{"formula": "AlCoGa₂", "sg": "Cmcm", "xc": "r²SCAN", "magnetization M [Bohr magnetons per atom]": 0.00}
{"formula": "Fe₇Hf₂Nb₂Rh", "sg": "R3m", "xc": "r²SCAN", "largest site-resolved magnetic moment [Bohr magnetons]": 2.57, "volume magnetization μ_0M [T]": 0.00, "abs((N_↑ − N_↓)/(N_↑ + N_↓)) at E_F [%]": 0.00, "lowest energy among non-FM spin configurations, referenced to FM [meV per magnetic atom]": -27}
{"formula": "Ir₂O₆Si", "sg": "P2₁", "xc": "r²SCAN", "formation energy from the elements [eV atom⁻¹]": -1.56}
{"formula": "L12 trinickel silicide", "xc": "r²SCAN", "formation energy from the elements [eV atom⁻¹]": -0.44, "experimental value": "formation enthalpy -149.1 kJ/mol (298 K)"}
{"formula": "As₂CdI₂Zn₃", "sg": "C2", "case": "light: lamp, lifetime: 1, gap: HSE06, bands: semilocal", "xc": "HSE06, with r2SCAN's spin-orbit correction", "theoretical band gap E_g in the photovoltaic cell [eV]": 1.78}
{"formula": "HgNi₃O₄", "sg": "P6₃/mmc", "xc": "r2SCAN+U", "theoretical density [g/cc]": 8.43, "energy relative to the most stable decomposition products [meV per atom]": 24}
{"formula": "Ca₂PY", "sg": "Pnma", "xc": "r²SCAN", "theoretical density [g/cc]": 2.83, "energy relative to the most stable decomposition products [meV per atom]": 175, "energy of cohesion [eV atom⁻¹]": 3.68, "electronic density of states at the Fermi level N(E_F) [per eV per atom]": 0.14}
{"formula": "C₂Sc₂V", "sg": "P-3m1", "case": "spin-restricted", "xc": "r²SCAN", "theoretical density [g/cc]": 4.09, "energy of cohesion [eV atom⁻¹]": 6.15, "electronic density of states at the Fermi level N(E_F) [per eV per atom]": 0.506}